Calculated properties

Calculations on HfZrSnSe6 in R-3, no. 148 (ordered R-3 structure with 100% unlike-atom pairs) with rev-vdW-DF2 yield a volume of 25.6 Å³/atom.
With hybrid DFT (HSE06), we obtain for Nb3TiSi2Sn2 in P-6m2, no. 187 a calculated E_gap of 0.00 eV.